[PW91] Pt3Zn3AlPb in Amm2: calculated band gap = 0.0 eV
[HSE06@PBE] β-quartz germanium dioxide: calculated band gap = 4.9 eV; vs measured: GeO2 (amorphous): optical gap 5.63 eV